DFT results

Crystal	Space group	Case	Functional	Electronic DOS in a window of about ±0.4 eV centered on the Fermi energy [states/eV per atom]
Zn₆Ag₅La₃	C2/m, no. 12	neutral C at an interstitial site (Cᵢ), 28 atoms per supercell	r2SCAN+D3(BJ)-ATM	0.489
Hf₃Fe₂Si₄	C2/m, no. 12	neutral missing Fe atom (V_Fe), 36 atoms per supercell	HSE06	0.320